Simulation summary

* indium gallium oxide (amorphous, 3 In per 1 Ga), In atom (bonded to 6 O at 2.09 to 2.31 Å), defect-free quenched configuration #6: r²SCAN (remark: such values missed their lab check, which had only other elements; a learned potential made the glass) ¹¹⁵In quadrupolar coupling constant C_Q 217 MHz, EFG asymmetry parameter η 0.42
* indium gallium oxide (amorphous, 2 In per 1 Ga), In atom (with a share of the trapped electrons; neighbours O at 2.09, 2.14, 2.22 and 2.40 Å; nearest metal In at 2.76 Å; 2.55 Å from the defect) at interstitial H (charge -1; as a hydroxyl; nearest metals Ga at 2.5 Å, In at 2.5 Å, In at 2.9 Å, In at 2.9 Å and Ga at 2.9 Å): LAK on r2SCAN geometries (remark: such values missed their lab check, which had only other elements; a learned potential made the glass; metals trap two of the electrons, and in HSE06 such forms are almost never as stable as charge +1; includes a lasting rearrangement of the glass) ¹¹⁵In quadrupolar coupling constant C_Q 349 MHz, EFG asymmetry parameter η 0.66
* indium zinc oxide (amorphous, 5 In per 1 Zn), In atom (bonded to 5 O at 2.01 to 2.26 Å), defect-free quenched configuration #5: r²SCAN (remark: such values missed their lab check, which had only other elements; a learned potential made the glass; the sign means little, as η is near 1) ¹¹⁵In quadrupolar coupling constant C_Q 246 MHz, EFG asymmetry parameter η 0.92
* amorphous In-Ga oxide (In:Ga = 1:1), In atom (bonded to 4 O and 1 H; to 5 O without the defect; 2.12 Å from the defect) at an O vacancy holding one H (charge +1; as H on metal; the missing O was bonded to 1 In and 2 Ga; nearest metals Ga at 1.9 Å, In at 2.2 Å, Ga at 2.4 Å, Ga at 2.9 Å and Ga at 3.5 Å): HSE06 on r2SCAN geometries (remark: such values missed their lab check, which had only other elements; a learned potential made the glass) ¹¹⁵In quadrupolar coupling constant C_Q 151 MHz
* amorphous phase of In-Ga-Zn-O with 3:2:1 cation stoichiometry, In atom (bonded to 5 O; to 6 O without the defect; 3.60 Å from the defect) at interstitial H (charge -1; as a hydroxyl; nearest metals Ga at 2.4 Å, Ga at 2.5 Å, In at 2.6 Å, In at 2.9 Å and Ga at 3.3 Å): LAK on r2SCAN geometries (remark: such values missed their lab check, which had only other elements; a learned potential made the glass; metals trap two of the electrons, and in HSE06 such forms are almost never as stable as charge +1) ¹¹⁵In quadrupolar coupling constant C_Q -162 MHz
* indium gallium oxide (amorphous, 1 In per 5 Ga), In atom (bonded to 5 O; to 6 O without the defect; 3.52 Å from the defect) at an O vacancy holding one H (charge -1; as H on metal; the missing O was bonded to 3 Ga; nearest metals Ga at 2.0 Å, Ga at 2.2 Å, Ga at 2.2 Å, Ga at 3.4 Å and In at 3.5 Å): LAK on r2SCAN geometries (remark: such values missed their lab check, which had only other elements; a learned potential made the glass; it may ionize in a larger cell; metals trap two of the electrons, and in HSE06 such forms are almost never as stable as charge +1) ¹¹⁵In quadrupolar coupling constant C_Q 178 MHz
* amorphous phase of In-Ga-Zn-O with 3:1:1 cation stoichiometry, In atom (bonded to 4 O; 3.89 Å from the defect) at interstitial H (charge -1; as a hydroxyl; nearest metals Zn at 2.4 Å, In at 2.6 Å, Ga at 2.6 Å, In at 2.7 Å and In at 2.9 Å): HSE06 on r2SCAN geometries (remark: such values missed their lab check, which had only other elements; a learned potential made the glass; metals trap two of the electrons, and in HSE06 such forms are almost never as stable as charge +1; includes a lasting rearrangement of the glass) ¹¹⁵In quadrupolar coupling constant C_Q 232 MHz
* amorphous InGaZnO4 of low density (5.53 g/cm³), In atom (bonded to 5 O; 3.72 Å from the defect) at an O vacancy with one H 2.6 Å away (charge -1; as H on metal; the missing O was bonded to 2 In and 1 Zn; the metals nearest to the vacant site are In at 1.5 Å, In at 1.9 Å, Zn at 3.3 Å, Zn at 3.4 Å and Zn at 3.5 Å): LAK on r2SCAN geometries (remark: such values missed their lab check, which had only other elements; a learned potential made the glass; the structure isn't a minimum in HSE06; metals trap two of the electrons, and in HSE06 such forms are almost never as stable as charge +1) ¹¹⁵In quadrupolar coupling constant C_Q -184 MHz